Calculated properties

the reaction Ir(C2H4)2(Cp)* + H* → Ir(C2H4)2* + CpH* on Al/Ir-terminated IrAl(110) | harmonic transition-state theory on RPBE//rev-vdW-DF2 (remark: DFT didn't follow the whole path) | base-10 logarithm of the per-site forward rate constant in s⁻¹ at 200 °C and unit coverages -8.2 | base-10 logarithm of the per-site forward rate constant in s⁻¹ at 300 °C and unit coverages -5.0 | base-10 logarithm of the per-site forward rate constant in s⁻¹ at 400 °C and unit coverages -2.8 | common logarithm of the rate constant of the back reaction in s⁻¹ per site, at 300 °C and unit coverages -14.3
SrPd5 (P6/mmm), averaged over orientations, single crystal with fully diffuse surfaces | r²SCAN+SOC + a Boltzmann size-effect model (remark: not checked against measurements; its bulk resistivity comes from a calculation that missed its lab check) | 295 K resistivity of a square nanowire, 5 nm × 5 nm cross-section 45.6 μΩ cm | 295 K resistivity of a square nanowire, 10 nm × 10 nm cross-section 33.6 μΩ cm | 295 K resistivity of a square nanowire, 20 nm × 20 nm cross-section 27.5 μΩ cm | 295 K resistivity of a square nanowire, 50 nm × 50 nm cross-section 24.0 μΩ cm
gas-phase activation of NH3 by Ir(Me-amd)(CO)2 to give the oxidative addition product IrH(Me-amd)(NH2)(CO)2, Me-amd: N,N'-dimethylacetamidinate | PBE0-D3(BJ)//ωB97X-D3(BJ) (remark: the same calculation in ωB97M-V missed its lab check on activation energies) | H(TS) − H(separated reactants) at 298 K on the singlet (S = 0) surface 142.1 kJ mol⁻¹
HfF4(100) with one added HfF4 unit, 1.52 nm² cell | HSE06-D3(BJ)//r²SCAN+rVV10 | Ev of the slab relative to E_vac -11.68 eV | CBM of the slab vs. vacuum -4.45 eV